{"formula": "lead tin sulfide (PbSnS2)", "sg": "Pmn2_1", "xc": "PET-OMAD-S (machine-learned potential)", "remark": "doubtful: it includes the strain energy of another functional's geometry", "relative energy vs. Pmc21 ordering [meV/atom]": 10.80}
{"formula": "platinum nickel silicide (PtNiSi2)", "sg": "Cc", "xc": "r2SCAN", "remark": "doubtful: it includes the strain energy of another functional's geometry", "relative energy vs. Pmc21 ordering [meV/atom]": 1.432}
{"formula": "ordered CdS0.5Se0.5", "sg": "Cc", "xc": "PBEsol", "relative energy vs. Pmc21 ordering [meV/atom]": 2.535}